When MgCN2 (space group R-3m) is calculated with a learned potential, quasi-harmonic to first order, on a structure that the potential relaxed and DFT didn't, the thermal expansion coefficient along the c axis at 300 K from a machine-learned potential is 2.2 ppm/°C.